Computed values

Formula & Symmetry & System & Functional & Remark & Result \\
\hline
D019 MoIr$_{3}$ & - & - & TASK & not checked against measurements & total Fermi surface area, summed over both spins 33.8 Å⁻²; mean Fermi velocity v$_{F}$ 6.07 ×10⁵ m/s; N(E$_{F}$) 0.551 states/(eV atom) \\
La-doped wurtzite Al$_{0.75}$Sc$_{0.25}$N with La on 8.33% of cation sites & - & (0001) thin film, in-plane biaxial strain +1%, one Al$_{32}$Sc$_{12}$La$_{4}$N$_{48}$ quasirandom supercell, homogeneous ferroelectric switching along the path through the planar h-BN-like configuration & DFT (PBEsol) & not checked against measurements & energy barrier to polarisation reversal, ΔE$_{b}$ 237.0 meV per formula unit; ΔE between final and initial polarization states, E$_{final}$ − E$_{initial}$, with dopants kept on their original sites 21.5 meV per formula unit; P$_{s}$ = ΔP/2 along the c axis 102.9 μC/cm² \\
ScF3(100) at its fivefold site & - & reaction Sc* + F* + C2H6(g) → Sc(C2H5)* + HF(g) at a top Sc atom (originally bonded to 5 F), 1.62 nm² cell & RPBE//r2SCAN+rVV10 & not checked against measurements & reaction energy of the ligand's uptake 3.29 eV \\
the reaction SiH3F* → SiH2F* + H* on Ni/Si-terminated NiSi(111) & - & - & rev-vdW-DF2 & this method missed its lab check; no saddle was found on the path & proposed-path barrier height above the adsorbed initial state 0.14 eV; barrier along the proposed path, relative to the gas-phase reactant -0.17 eV \\
ScPtZn & Cmcm & r2SCAN structure, axes a < c < b & r2SCAN + spin-orbit coupling & - & ballistic conductance per unit area across the (111) plane 0.546 ×10¹⁵ S/m² \\
amorphous In-Zn-O with In:Zn = 1:1 & - & In atom (neighbours O at 2.05, 2.06, 2.14, 2.23 and 2.25 Å; nearest metal Zn at 3.09 Å; 4.46 Å from the defect) at an O vacancy holding two H (charge +1; as two H on metals; the missing O was bonded to 2 In and 1 Zn; nearest metals Zn at 1.8 Å, In at 2.1 Å, In at 2.2 Å, In at 3.2 Å and In at 3.4 Å) & r2SCAN meta-GGA & a learned potential made the glass; the structure isn't a minimum in HSE06; this method's Ga and In couplings were 30 to 70% too small in two measured radicals; the isotropic part lacks core polarization; this form is never the stable one in HSE06 & ¹¹⁵In isotropic hyperfine coupling constant -35.8 MHz; weakest principal hyperfine coupling to the indium-115 nucleus -34.7 MHz; intermediate-magnitude principal value of the ¹¹⁵In hyperfine tensor -36.0 MHz; ¹¹⁵In hyperfine coupling tensor principal component (largest in magnitude) -36.5 MHz \\
a-HfO$_{2}$ slab with 6.7 surface OH per nm² & - & reaction O-H* + Hf(OtBu)4 → O-Hf(OtBu)3* + tBuOH (Hf(OtBu)4 = tetrakis(tert-butoxo)hafnium), supercell area of 2.39 nm² & HSE06-D3(BJ)//r2SCAN+rVV10 & r2SCAN+rVV10 missed its lab check on barriers; one patch of a glass that a learned potential made & E$_{TS}$ − E$_{IS}$, with the adsorbed state as initial state (IS) 0.38 eV; transition-state energy relative to the separated reactants -2.13 eV \\
reaction Al(C2H5)2(dmap)* → Al(C2H5)2* + dmap* on Al/Ni-terminated NiAl(110) & - & dmap: 1-dimethylamino-2-propoxide & RPBE//rev-vdW-DF2 & the reactant is unbound in this method, so this means little & reaction barrier measured from the adsorbed reactant 0.55 eV \\
amorphous In-Ga-O with In:Ga = 3:1 & - & O atom (bonded to 4 In; 3.75 Å from the defect) at interstitial H (charge -1; as H on metal; nearest metals In at 1.8 Å, In at 1.9 Å, Ga at 2.8 Å, Ga at 3.0 Å and Ga at 3.7 Å) & r2SCAN meta-GGA & not checked against measurements; a learned potential made the glass; usually not the lowest form at this charge; without the cell's charged background, about 0.2 eV higher per unit of positive charge; with the core hole its sign may differ & initial-state O 1s core-level binding energy shift relative to the O average in the defect-free film -0.39 eV; initial-state O 1s core-level binding energy shift relative to the same atom in the defect-free structure 0.08 eV \\
CH$_{3}$C(CH)C(CH$_{3}$)CHO(a) → CH$_{3}$C(C)C(CH$_{3}$)CHO(a) + H(a) on the Ru(10$\bar{1}$5) facet & - & - & optB88-vdW//rev-vdW-DF2 & not checked against measurements & ΔE of reaction with adsorbates at infinite separation -0.59 eV \\
AlN(0001), with NH2 on three in four of the top Al atoms and NH3 on the rest & - & reaction MoCl5 → MoCl4(NH)* + Cl* (in which its Mo-Cl bond parts, with what it took from the surface in brackets), 1.00 nm² cell & r2SCAN+rVV10 & this method missed its lab check on barriers; other bonds change too; the polar slab has an unscreened field & transition-state energy relative to the separated reactants 0.22 eV \\
zinc blende AlN with Nd on 25% of the cation sites & - & stress-free, one quasi-random Al36Nd12N48 cell & DFT-LDA & not checked against measurements & a lattice parameter 4.592 Å \\
intrinsic stacking fault (ISF) on the (111) plane of random zincblende Zn$_{0.75}$Cd$_{0.25}$Se & - & local composition same as the bulk alloy (unsegregated) & r2SCAN meta-GGA & this method missed its lab check & fault energy per unit area 11.4 mJ/m² \\
monoclinic ZrO$_{2}$ & P2$_{1}$/c, monoclinic & copper-on-zirconium substitution (Cu$_{\mathrm{Zr}}$), charge -3, atom: Zr with 7 O at 1.95 to 2.32 Å, 4.1 Å from the defect & PBEsol ΔSCF on r2SCAN geometries & such values missed their lab check, which had only other elements; less sure, as charge may have moved towards the hole & Zr 3d binding energy shift with respect to the pristine bulk -0.87 eV \\
Sb adatom on free-standing 1L 1H-MoTe$_{2}$ with one top-face Te atom exchanged for O & - & in its adsorbed configuration, reached from the upper face & r2SCAN+rVV10 & - & net atomic charge of Sb from Bader analysis 0.11 e; Hirshfeld magnetic moment of Sb 2.42 μ_B; N↑ − N↓ 3 μ_B; shortest Sb-O distance 2.93 Å \\
BN & F$\bar{4}$3m, cubic & lithium interstitial (Li$_{\mathrm{i}}$), defects of charge +1 at 1 × 10²⁰ cm⁻³, no scattering by free electrons or holes & r2SCAN + T-matrix and Boltzmann transport & this method missed its lab check on dopants that give free carriers; the defect's scattering is probably a little low & average inverse relaxation time for phonon-defect scattering at 3 THz (force-constant change ΔK only) 0.031 ns⁻¹; average inverse relaxation time for phonon-defect scattering at 4 THz (force-constant change ΔK only) 0.10 ns⁻¹; average inverse relaxation time for phonon-defect scattering at 6 THz (force-constant change ΔK only) 0.55 ns⁻¹; average inverse relaxation time for phonon-defect scattering at 8 THz (force-constant change ΔK only) 1.8 ns⁻¹; average inverse relaxation time for phonon-defect scattering at 12 THz (force-constant change ΔK only) 8.9 ns⁻¹; average inverse relaxation time for phonon-defect scattering at 16 THz (force-constant change ΔK only) 34 ns⁻¹ \\
a single Ru adatom on Ta(110) with Sb in a quarter of its top layer & - & - & transition-state theory on r2SCAN+rVV10 & not checked against measurements; probably depends on the cell's size; the added element's arrangement is assumed; the prefactor is assumed, and may be tenfold off & atomic exchange rate per path, adatom with surface atom, at 25 °C 4300 s⁻¹; atomic exchange rate per path, adatom with surface atom, at 100 °C 250000 s⁻¹; atomic exchange rate per path, adatom with surface atom, at 250 °C 2.6e+07 s⁻¹; atomic exchange rate per path, adatom with surface atom, at 400 °C 3.5e+08 s⁻¹ \\
interstitial B at the coincidence interface of Al-terminated θ-CuAl2(001) with O-terminated α-quartz SiO2(0001) & - & 1 solute per 1.08 nm², 3:5 surface unit cell match, twist angle 15°, SiO$_{2}$ strain 3.5% and -0.4% & DFT (PBEsol) & not checked against measurements; an idealized interface, with no sites tried inside the SiO2; the partner has distorted & minimum segregation energy over all sites, referenced to an interstitial site in bulk CuAl$_{2}$ (negative = attractive) -0.74 eV \\
homogeneous gas-phase protolytic reaction between BBr$_{3}$ and CH$_{3}$OH producing BBr$_{2}$OCH$_{3}$ and HBr & - & - & transition-state theory with Eckart tunneling on PW6B95-D3(BJ)//ωB97X-D3(BJ) & the same calculation in ωB97M-V missed its lab check on rates & log10 of the high-pressure-limit rate constant (cm³ molecule⁻¹ s⁻¹) at 100 °C -15.9; log10 of the high-pressure-limit rate constant (cm³ molecule⁻¹ s⁻¹) at 200 °C -15.6; log10 of the high-pressure-limit rate constant (cm³ molecule⁻¹ s⁻¹) at 300 °C -15.3; log10 of the high-pressure-limit rate constant (cm³ molecule⁻¹ s⁻¹) at 400 °C -15.1 \\
amorphous In-Ga-Zn oxide (In:Ga:Zn = 4:2:3) & - & H atom (neighbours Zn at 1.80 Å (which has 4 O), In at 2.04 Å (5 O); nearest O at 2.31 and 2.46 Å) at interstitial H (charge 0; as H on metal; nearest metals Zn at 1.8 Å, In at 2.0 Å, Zn at 3.1 Å, In at 3.1 Å and Zn at 3.1 Å) & HSE06 on r2SCAN geometries & a learned potential made the glass; the structure isn't a minimum in HSE06; this form is never the stable one in HSE06 & isotropic hyperfine coupling a$_{iso}$(¹H) 691 MHz; principal value of A(¹H) with the smallest magnitude 689 MHz; ¹H hyperfine coupling tensor principal component (intermediate in magnitude) 690 MHz; principal hyperfine parameter A$_{ii}$ of ¹H (largest in magnitude) 696 MHz \\
bare Mo(110) & - & surface Mo atom (bonded to H and 10 Mo, and to Si of the adsorbate; 0.1 Å above the adsorbate-free surface's top heavy atom; one of 2 alike) beside reacted SiH2I2 (split into Si (on Mo), 2 × H (on Mo) and 2 × I (on Mo)), coverage 0.89 per nm² & r2SCAN ΔSCF on r2SCAN+rVV10 geometries & its lab check passed, but had no case like this; other products may be lower & Mo 3d5/2 BE (vs. E$_{F}$, one-point calibration to experiment) 227.78 eV; Mo 3d5/2 BE shift from the substrate signal -0.12 eV; initial-state part of BE(Mo 3d5/2) − BE(substrate Mo 3d5/2) -0.09 eV; relaxation contribution to the Mo 3d5/2 chemical shift with respect to the substrate peak -0.03 eV \\
AbA/BcB/AbA/BaB-stacked 4L MoS$_{2}$ & - & stacking notation starts at the bottom, capitals mark anions & rev-vdW-DF2 & not checked against measurements & unit-cell parameter frozen at the single-layer value 3.163 Å; interlayer binding energy per interface 22.69 meV/Å²; electrostatic potential difference (vacuum above minus vacuum below) 0.0 mV; P_2D (out of plane, positive upward) 0.000 pC/m \\
a-InGaZnO (In:Ga:Zn = 5:1:6) & - & O atom (bonded to 2 In and 2 Zn at 1.97 to 2.25 Å), no defects, quench #1 & r2SCAN with semicore states & such values missed their lab check; a learned potential made the glass & ¹⁷O QCC (C_Q) -2.19 MHz \\
bare a-InGaZnO$_{4}$ surface & - & C atom (bonded to 2 H, O and C) of intact adsorbed EtOH, coverage 0.86 × 10¹⁴ cm⁻² & HSE06 ΔSCF on r2SCAN+rVV10 geometries & not checked against measurements; one small patch, and a learned potential made the glass & core-level C 1s binding-energy shift (relative to C bonded to 2 H, O and C in gaseous EtOH) 0.44 eV \\